tetragonal BiSr2I (I41/amd, #141) by DFT-HSE06 -> calculated min. direct gap 1.45 eV, calculated Eg (with SOC) 1.07 eV
tetragonal AlInF4 (I4/mcm, #140) by DFT-HSE06 -> calculated min. direct gap 4.05 eV, calculated Eg (with SOC) 3.71 eV
monoclinic CdLi4Ge2TeSe6 (C2, #5) by DFT-HSE06 -> calculated min. direct gap 2.62 eV, calculated Eg (with SOC) 2.48 eV
h-BN-type ZnO (P63/mmc, #194) by HSEsol -> calculated min. direct gap 2.77 eV, crystallographic density Dx 6.11 g/cm³, ΔE vs. competing phases 60 meV atom⁻¹ [experiment: ZnO (P63mc): band gap 3.35 eV (300 K), density 5.66 g/cm³ (300 K)]
tetragonal Al7CsO2N6 (I-4m2, #119) by DFT-HSE06 -> calculated min. direct gap 4.62 eV
tetragonal SnAl2ZnAs4 (I-42m, #121) by HSE06+D3 -> calculated min. direct gap 1.85 eV, crystallographic density Dx 4.81 g/cm³, ΔE vs. competing phases 4 meV atom⁻¹
monoclinic Ca3Li4Si2N6 (C2/m, #12) by DFT-HSE06 -> calculated min. direct gap 3.62 eV
monoclinic BaSiBO4F (P21/c, #14) by DFT-HSE06 -> calculated min. direct gap 7.34 eV